formula  system  functional  remark  result
solid Ga(hfac)3  molecular crystal, space group P21/c, 4 formula units per primitive cell, hypothetical packing copied from the Cr analogue  r2SCAN+rVV10//rev-vdW-DF2  the same calculation in rev-vdW-DF2 missed its lab check on differences between like compounds  static sublimation energy (no vibrations) 157.0 kJ/mol; sublimation enthalpy at 298 K 151.4 kJ/mol
sublimation Hf2(C6H15NSi)2(NMe2)4(s) → Hf2(C6H15NSi)2(NMe2)4(g) (C6H15NSi has SMILES CC(C)(C)[Si](C)(C)[N-2])  molecular solid crystallizing in P21/c, primitive cell containing 2 formula units  r2SCAN+rVV10//rev-vdW-DF2  the same calculation in rev-vdW-DF2 missed its lab check on differences between like compounds  static sublimation energy (no vibrations) 162.6 kJ/mol; sublimation enthalpy at 298 K (estimated as the static energy minus 2RT) 157.7 kJ/mol
sublimation 1/2 Ga2(C8H15N2)2(Et)4(s) → GaC12H25N2(g) (C8H15N2 has SMILES CCC(C)N=C1CCC[N-]1)  molecular solid, P21/c, 2 f.u. per primitive cell, assumed isostructural with the aluminum analogue  r2SCAN-D4//rev-vdW-DF2  the same calculation in rev-vdW-DF2 missed its lab check on differences between like compounds  static sublimation energy (no vibrations) 120.1 kJ/mol; sublimation enthalpy at 298 K 114.6 kJ/mol
reaction (1/2) Mo<sub>2</sub>(O<sub>2</sub>CCF<sub>3</sub>)<sub>4</sub>(cr) → MoC<sub>4</sub>F<sub>6</sub>O<sub>4</sub>(g)  molecular solid, space group: P-1, formula units per primitive cell: 1  r2SCAN+rVV10//rev-vdW-DF2  the same calculation in rev-vdW-DF2 missed its lab check on differences between like compounds  static sublimation energy (no vibrations) 372.0 kJ/mol; sublimation enthalpy at 298 K 364.1 kJ/mol
sublimation 1/3 Zn3(C6H12NO)3(Me)3(s) → ZnC7H15NO(g) (C6H12NO has SMILES CC([O-])=NC(C)(C)C)  molecular solid crystallizing in P-1, primitive cell containing 2 formula units  r2SCAN-D4//rev-vdW-DF2  the same calculation in rev-vdW-DF2 missed its lab check on differences between like compounds  static sublimation energy (no vibrations) 119.7 kJ/mol; sublimation enthalpy at 298 K (estimated as the static energy minus 2RT) 114.7 kJ/mol
solid Pr(C5HMe4)3 (C5HMe4 has SMILES Cc1c(C)c(C)[cH-]c1C)  molecular solid crystallizing in R-3, primitive cell containing 2 formula units  rev-vdW-DF2  this method missed its lab check on differences between like compounds; this functional's sublimation energies depend on the pseudopotentials  static sublimation energy (no vibrations) 154.0 kJ/mol; sublimation enthalpy at 298 K 149.8 kJ/mol; energy to separate the crystal into unrelaxed molecules 157.9 kJ/mol; energy change of a free molecule on relaxing from its shape in the crystal -3.9 kJ/mol
solid Al(C8H20N3)Cl2 (C8H20N3 has SMILES CN(C)CC[N-]CCN(C)C)  molecular crystal, space group P21/c, 4 formula units per primitive cell, hypothetical packing copied from the Ga analogue, an ordered model of a disordered crystal  r2SCAN+rVV10//rev-vdW-DF2  the same calculation in rev-vdW-DF2 missed its lab check on differences between like compounds  static sublimation energy (no vibrations) 107.2 kJ/mol; sublimation enthalpy at 298 K (estimated as the static energy minus 2RT) 102.3 kJ/mol
solid Ta(C2H6Te)Cl5 (C2H6Te has SMILES C[Te]C)  molecular crystal, space group Cmc21, 2 formula units per primitive cell  PBE0-D4//rev-vdW-DF2  the same calculation in rev-vdW-DF2 missed its lab check on differences between like compounds  static sublimation energy (no vibrations) 99.5 kJ/mol; sublimation enthalpy at 298 K 94.5 kJ/mol; D4 dispersion part of the static sublimation energy 101.2 kJ/mol
solid Al(C9H19N2)2Cl (C9H19N2 has SMILES CCC(=NC(C)C)[N-]C(C)C)  molecular solid crystallizing in C2/c, primitive cell containing 2 formula units  r2SCAN-D4//rev-vdW-DF2  the same calculation in rev-vdW-DF2 missed its lab check on differences between like compounds  static sublimation energy (no vibrations) 119.0 kJ/mol; sublimation enthalpy at 298 K (estimated as the static energy minus 2RT) 114.0 kJ/mol; D4 dispersion part of the static sublimation energy 80.1 kJ/mol
Al(C<sub>2</sub>H<sub>7</sub>N)H<sub>3</sub>(s) (C<sub>2</sub>H<sub>7</sub>N = CNC in SMILES notation)  molecular solid crystallizing in P21/c, primitive cell containing 4 formula units  PBE0-D4//rev-vdW-DF2  the same calculation in rev-vdW-DF2 missed its lab check on differences between like compounds  static sublimation energy (no vibrations) 90.2 kJ/mol; sublimation enthalpy at 298 K 84.2 kJ/mol; D4 dispersion part of the static sublimation energy 41.7 kJ/mol
sublimation Ga2(OSiMe3)2Cl4(s) → Ga2(OSiMe3)2Cl4(g)  molecular solid, P21/c, 2 f.u. per primitive cell, assumed isostructural with the aluminum analogue  r2SCAN+rVV10//rev-vdW-DF2  the same calculation in rev-vdW-DF2 missed its lab check on differences between like compounds  static sublimation energy (no vibrations) 106.7 kJ/mol; sublimation enthalpy at 298 K 102.0 kJ/mol
solid Ba(C13H22N)2 (C13H22N has SMILES Cc1c(C)c(CCN(C)C)[c-](C)c1C)  molecular crystal, space group R-3c, 6 formula units per primitive cell  r2SCAN-D4//rev-vdW-DF2  the same calculation in rev-vdW-DF2 missed its lab check on differences between like compounds  static sublimation energy (no vibrations) 145.9 kJ/mol; sublimation enthalpy at 298 K (estimated as the static energy minus 2RT) 140.9 kJ/mol; D4 dispersion part of the static sublimation energy 88.9 kJ/mol
the sublimation 1/2 W2(O2CCF3)4(s) → WC4F6O4(g)  molecules joined by long bonds, space group P-1, 1 formula unit per primitive cell, hypothetical packing copied from the Mo analogue  r2SCAN-D4//rev-vdW-DF2  the same calculation in rev-vdW-DF2 missed its lab check on differences between like compounds  static sublimation energy (no vibrations) 423.1 kJ/mol; sublimation enthalpy at 298 K 415.6 kJ/mol
solid Cu(C10H19N2)2 (C10H19N2 has SMILES C[N-]C(C)=CC(C)=NCC(C)C)  molecular solid crystallizing in C2/c, primitive cell containing 2 formula units  rev-vdW-DF2  this method missed its lab check on differences between like compounds; this functional's sublimation energies depend on the pseudopotentials  static sublimation energy (no vibrations) 136.1 kJ/mol; sublimation enthalpy at 298 K (estimated as the static energy minus 2RT) 131.1 kJ/mol; energy to separate the crystal into unrelaxed molecules 149.6 kJ/mol; energy change of a free molecule on relaxing from its shape in the crystal -13.5 kJ/mol
sublimation Zn4(OtBu)4(Et)4(s) → Zn4(OtBu)4(Et)4(g)  molecular crystal, SG P-1, 2 f.u./primitive cell, disordered structure treated as ordered  r2SCAN-D4//rev-vdW-DF2  the same calculation in rev-vdW-DF2 missed its lab check on differences between like compounds  static sublimation energy (no vibrations) 124.3 kJ/mol; sublimation enthalpy at 298 K (estimated as the static energy minus 2RT) 119.4 kJ/mol; D4 dispersion part of the static sublimation energy 94.5 kJ/mol
solid Zr(C5Me5)(BH4)2Cl  molecular crystal, space group P21/c, 4 formula units per primitive cell  r2SCAN+rVV10//rev-vdW-DF2  the same calculation in rev-vdW-DF2 missed its lab check on differences between like compounds  static sublimation energy (no vibrations) 109.0 kJ/mol; sublimation enthalpy at 298 K (estimated as the static energy minus 2RT) 104.0 kJ/mol
the sublimation 1/2 Ga2(OtBu)6(s) → GaC12H27O3(g)  molecular crystal, space group P-1, 1 formula unit per primitive cell, hypothetical packing copied from the In analogue, an ordered model of a disordered crystal  r2SCAN-D4//rev-vdW-DF2  the same calculation in rev-vdW-DF2 missed its lab check on differences between like compounds  static sublimation energy (no vibrations) 164.2 kJ/mol; sublimation enthalpy at 298 K 159.5 kJ/mol
sublimation 1/2 In2(CH2SiMe3)4(OSiMe3)2(s) → InC11H31OSi3(g) (CH2SiMe3 has SMILES C[Si](C)(C)[CH2-])  molecular solid crystallizing in P-1, primitive cell containing 2 formula units  PBE0-D4//rev-vdW-DF2  the same calculation in rev-vdW-DF2 missed its lab check on differences between like compounds  static sublimation energy (no vibrations) 173.2 kJ/mol; sublimation enthalpy at 298 K (estimated as the static energy minus 2RT) 168.2 kJ/mol
sublimation 1/6 Al6(C3H7N)6H6(s) → AlC3H8N(g) (C3H7N has SMILES CC(C)[N-2])  molecular solid crystallizing in P-1, primitive cell containing 4 formula units  r2SCAN+rVV10//rev-vdW-DF2  the same calculation in rev-vdW-DF2 missed its lab check on differences between like compounds  static sublimation energy (no vibrations) 551.4 kJ/mol; sublimation enthalpy at 298 K (estimated as the static energy minus 2RT) 546.5 kJ/mol
solid Zr(C8H13O3)2(OiPr)2 (C8H13O3 has SMILES CC([O-])=CC(=O)OC(C)(C)C)  molecular crystal, SG C2/c, 2 f.u./primitive cell, disordered structure treated as ordered  r2SCAN+rVV10//rev-vdW-DF2  the same calculation in rev-vdW-DF2 missed its lab check on differences between like compounds  static sublimation energy (no vibrations) 143.3 kJ/mol; sublimation enthalpy at 298 K (estimated as the static energy minus 2RT) 138.4 kJ/mol
solid C3H6F5NOSi (SMILES C[N+]1(C)O[Si-]1(F)(F)C(F)(F)F)  molecular solid crystallizing in Pnma with 4 formula units in the primitive cell  r2SCAN+rVV10//rev-vdW-DF2  the same calculation in rev-vdW-DF2 missed its lab check on differences between like compounds; the molecule's bonding changes as it leaves the crystal  static sublimation energy (no vibrations) 79.9 kJ/mol; sublimation enthalpy at 298 K 74.7 kJ/mol
solid Sn(C6H11)3Cl (C6H11 has SMILES [CH-]1CCCCC1)  molecular solid crystallizing in P21/c, primitive cell containing 4 formula units  r2SCAN+rVV10//rev-vdW-DF2  the same calculation in rev-vdW-DF2 missed its lab check on differences between like compounds; the crystal's structure is less sure, from a coarse mesh  static sublimation energy (no vibrations) 144.6 kJ/mol; sublimation enthalpy at 298 K (estimated as the static energy minus 2RT) 139.7 kJ/mol
sublimation Cu(O2CtBu)(s) → Cu(O2CtBu)(g)  chain structure, P-1, Z = 10 (primitive cell)  rev-vdW-DF2  this method missed its lab check on differences between like compounds; this functional's sublimation energies depend on the pseudopotentials  static sublimation energy (no vibrations) 270.4 kJ/mol; sublimation enthalpy at 298 K (estimated as the static energy minus 2RT) 265.4 kJ/mol
solid In(Me)3  molecular crystal, space group R3  r2SCAN-D4//rev-vdW-DF2  the same calculation in rev-vdW-DF2 missed its lab check on differences between like compounds  static sublimation energy (no vibrations) 73.6 kJ/mol; sublimation enthalpy at 298 K 65.7 kJ/mol; D4 dispersion part of the static sublimation energy 23.5 kJ/mol
solid C4H16B2N2 (SMILES C[N+]1(C)[BH2-][N+](C)(C)[BH2-]1)  molecular crystal, space group P-1, 1 formula unit per primitive cell  rev-vdW-DF2  this method missed its lab check on differences between like compounds; this functional's sublimation energies depend on the pseudopotentials  static sublimation energy (no vibrations) 73.4 kJ/mol; sublimation enthalpy at 298 K 68.4 kJ/mol; energy to separate the crystal into unrelaxed molecules 74.3 kJ/mol; energy change of a free molecule on relaxing from its shape in the crystal -0.9 kJ/mol
solid Hf(C5H5)2(CH3Se)2 (CH3Se has SMILES C[Se-])  crystal type: molecular, space group: P41212, formula units per primitive cell: 4  rev-vdW-DF2  this method missed its lab check on differences between like compounds; this functional's sublimation energies depend on the pseudopotentials  static sublimation energy (no vibrations) 127.5 kJ/mol; sublimation enthalpy at 298 K 123.1 kJ/mol; energy to separate the crystal into unrelaxed molecules 130.7 kJ/mol; energy change of a free molecule on relaxing from its shape in the crystal -3.2 kJ/mol
sublimation Al2(C9H10NO)2(Me)4(s) → Al2(C9H10NO)2(Me)4(g) (C9H10NO has SMILES [O-]C1CCCc2cccnc21)  molecular crystal, space group C2, 1 formula unit per primitive cell, an ordered model of a disordered crystal  r2SCAN-D4//rev-vdW-DF2  the same calculation in rev-vdW-DF2 missed its lab check on differences between like compounds  static sublimation energy (no vibrations) 168.5 kJ/mol; sublimation enthalpy at 298 K (estimated as the static energy minus 2RT) 163.6 kJ/mol; D4 dispersion part of the static sublimation energy 102.2 kJ/mol
solid Mo(C5H4tBu)2O  molecular solid crystallizing in C2/c, primitive cell containing 2 formula units  rev-vdW-DF2  this method missed its lab check on differences between like compounds; this functional's sublimation energies depend on the pseudopotentials  static sublimation energy (no vibrations) 125.1 kJ/mol; sublimation enthalpy at 298 K (estimated as the static energy minus 2RT) 120.2 kJ/mol; energy to separate the crystal into unrelaxed molecules 131.9 kJ/mol; energy change of a free molecule on relaxing from its shape in the crystal -6.8 kJ/mol
the sublimation Cu2(C12H30N5Si2)2(s) → Cu2(C12H30N5Si2)2(g) (C12H30N5Si2 has SMILES CN(C)C(=N[Si](C)(C)C)N=C([N-][Si](C)(C)C)N(C)C)  molecular crystal, space group C2/c, 2 formula units per primitive cell  PBE0-D4//rev-vdW-DF2  the same calculation in rev-vdW-DF2 missed its lab check on differences between like compounds  static sublimation energy (no vibrations) 153.3 kJ/mol; sublimation enthalpy at 298 K (estimated as the static energy minus 2RT) 148.3 kJ/mol; D4 dispersion part of the static sublimation energy 180.0 kJ/mol
solid Ga(PEt3)Cl3  molecular solid crystallizing in P21/c, primitive cell containing 4 formula units  rev-vdW-DF2  this method missed its lab check on differences between like compounds; this functional's sublimation energies depend on the pseudopotentials  static sublimation energy (no vibrations) 124.1 kJ/mol; sublimation enthalpy at 298 K (estimated as the static energy minus 2RT) 119.1 kJ/mol; energy to separate the crystal into unrelaxed molecules 132.6 kJ/mol; energy change of a free molecule on relaxing from its shape in the crystal -8.5 kJ/mol
solid In(C15H22BN6) (C15H22BN6 has SMILES Cc1cc(C)n([BH-](n2nc(C)cc2C)n2nc(C)cc2C)n1)  molecular solid crystallizing in Pnma with 4 formula units in the primitive cell  PBE0-D4//rev-vdW-DF2  the same calculation in rev-vdW-DF2 missed its lab check on differences between like compounds  static sublimation energy (no vibrations) 136.2 kJ/mol; sublimation enthalpy at 298 K (estimated as the static energy minus 2RT) 131.2 kJ/mol; D4 dispersion part of the static sublimation energy 144.2 kJ/mol
solid Nb(acac)(OMe)4  molecular crystal, space group Pbca, 8 formula units per primitive cell, hypothetical packing copied from the Ta analogue  r2SCAN+rVV10//rev-vdW-DF2  the same calculation in rev-vdW-DF2 missed its lab check on differences between like compounds  static sublimation energy (no vibrations) 135.7 kJ/mol; sublimation enthalpy at 298 K (estimated as the static energy minus 2RT) 130.7 kJ/mol